{"compound": "Ta2WMoC4", "space_group": "P3m1", "system": "Nb substituting for Ta (site 1 of 2), 1 in 8", "method": "GGA-PBEsol", "mean density of states in a window of roughly ±0.4 eV centred on EF [states/eV per atom]": 0.482}
{"compound": "YZn2Ga", "space_group": "P63/mmc", "system": "(10-10) surface, 7.4 Å film", "method": "r2SCAN meta-GGA", "mean nearest-neighbour (NN) spacing [Å]": 2.690, "height difference between the highest and lowest nuclei in the film [Å]": 6.019, "minimum interatomic distance [Å]": 2.633}
{"compound": "SrCaHgAs2", "space_group": "Cmc21", "method": "MACE-MPA-0 (machine-learned potential)", "lowest optical phonon frequency at Γ (imaginary shown as negative) [cm-1]": 43.89}
{"compound": "monoclinic Hf5YN6", "space_group": "#12", "method": "PET-OMat-S (machine-learned potential)", "B0 [GPa]": 235}
{"compound": "Zn4Ca5Ge", "system": "(110)-oriented film, roughly 10 angstroms thick, using the ordered phase's crystallographic axes, outermost calcium atoms replaced by lithium", "method": "rev-vdW-DF2", "electron work function [eV]": 3.4}
{"compound": "BaGa", "space_group": "I4/mmm", "system": "(100) surface, 7.3 Å film", "method": "rVV10+SOC", "remark": "doubtful: it includes the strain energy of another functional's geometry", "surface energy σ [J/m2]": 0.7}
{"compound": "triclinic Pb8STe7", "space_group": "#2", "system": "Sb on the Pb site (site 2 of 4), 1 out of 16", "method": "GGA-PBEsol", "substitution energy [eV]": 1.2}
{"compound": "rhombohedral BiSb2Te4", "space_group": "#166", "system": "2D form, 2-layer-thick film", "method": "r2SCAN+D3(BJ)", "mean nearest-neighbour (NN) spacing [Å]": 3.063, "vertical height h between the lowest and highest atoms [Å]": 23.79, "mean layer spacing [Å]": 13.20}
{"compound": "hexagonal PdCeSb", "space_group": "#194", "method": "r2SCAN meta-GGA", "theoretical E_gap [eV]": 0.0}
{"compound": "WP2", "space_group": "Cmc21", "method": "OFR2", "mean density of states in a window of roughly ±0.4 eV centred on EF [states/eV per atom]": 0.184}
{"compound": "orthorhombic In3AlO4", "space_group": "#38", "method": "SG4", "theoretical E_gap [eV]": 1.2}
{"compound": "Y4PdCu2Zn", "system": "(11-20) film, about 7 Å thick ({110} on the underlying cubic axes), with Ag for the outermost Cu", "method": "GGA-PBEsol", "mean density of states in a window of roughly ±0.2 eV centred on EF [states/eV per atom]": 0.883}
{"compound": "trigonal SnHf2S4Se2", "space_group": "#156", "system": "P on the S site (site 4 of 4), 1 out of 16", "method": "r2SCAN+D3(BJ)", "substitution energy [eV]": 2.9}
{"compound": "CrMn2SbO6", "space_group": "P21/c", "system": "neutral Mn vacancy, 40-atom cell", "method": "r2SCAN meta-GGA", "remark": "not the ground state", "mean outward displacement of first-shell atoms from the defect site [Å]": 0.108, "largest host-atom relaxation distance [Å]": 0.465}
{"compound": "tetragonal Ir4Mn(001)", "space_group": "#87", "system": "5.7 Å slab", "method": "HSE06 hybrid DFT", "remark": "not the ground state", "theoretical E_gap [eV]": 0.0}
{"compound": "trigonal Y2SrS3", "space_group": "#164", "system": "Se on the S site (next to 6 Y), 1 out of 12", "method": "r2SCAN+SOC", "substitution energy [eV]": 0.6}
{"compound": "tetragonal zirconia", "system": "Zn on the Zr site, 1 out of 8", "method": "r2SCAN meta-GGA", "total magnetization of the cell [μB]": 2, "maximum spin magnetic moment on a single atom [μB]": 0.226}
{"compound": "monoclinic ZnCd4SeTe4", "space_group": "#8", "method": "PET-MAD-S 1.6 (machine-learned potential)", "lowest optical phonon frequency at Γ (imaginary shown as negative) [cm-1]": 30.67}
{"compound": "trigonal Al6IrSi2", "space_group": "#157", "method": "HISS+SOC", "mean density of states in a window of roughly ±0.4 eV centred on EF [states/eV per atom]": 0.168}
{"compound": "orthorhombic BaH2TeO2F4", "space_group": "#31", "method": "PBEsol+D3(BJ)", "remark": "doubtful: it includes the strain energy of another functional's geometry", "ΔHf [eV per atom]": -2.2}
{"compound": "Ca2CdAs2", "space_group": "Cmc21", "method": "SevenNet-l3i5 (machine-learned potential)", "ΔHf [eV per atom]": -0.9}
{"compound": "lizardite-1T (Mg3H4Si2O9)", "system": "2D form, 2-layer-thick film", "method": "r2SCAN+rVV10", "cleavage energy Ecl [J/m2]": 0.9}
{"compound": "tetragonal Al5RhCa", "space_group": "#123", "system": "La on the Ca site, 1 out of 4", "method": "rVV10+SOC", "mean density of states in a window of roughly ±0.4 eV centred on EF [states/eV per atom]": 0.326}
{"compound": "monoclinic Pb4SSeTe2(010)", "space_group": "#12", "system": "11.0 Å slab", "method": "r2SCAN meta-GGA", "conduction band minimum below the vacuum level [eV]": 4.1}